GeS₂ (Fdd2), temperature: 300; PBEsol; phonon thermal conductivity κph in the best heat-conducting direction at room temperature (Boltzmann transport, PBEsol functional): 0.66 W/(m K); PBEsol-BTE mean phonon thermal conductivity at room temperature neglecting phonon-isotope scattering: 0.56 W/(m K); relative contribution of four-phonon processes to the scattering of heat-carrying modes at room temperature, from the Boltzmann transport equation with the PBEsol functional: 45.0 %; thermal-conductivity-weighted median phonon mean free path Λ50 at room temperature (Boltzmann transport, PBEsol): 3.7 nm; κL along a at room temperature (PBEsol, phonon BTE): 0.66 W/(m K); PBEsol phonon thermal conductivity in the b direction at room temperature from Boltzmann transport theory: 0.61 W/(m K)